{"compound": "GaTi6C", "space_group": "R-3, #148", "method": "r²SCAN", "shear modulus μ [GPa]": 61, "E [GPa]": 158}
{"compound": "ReFeAcSrO6", "space_group": "P4/mmm, #123", "method": "r2SCAN+U", "shear modulus μ [GPa]": 86, "E [GPa]": 222}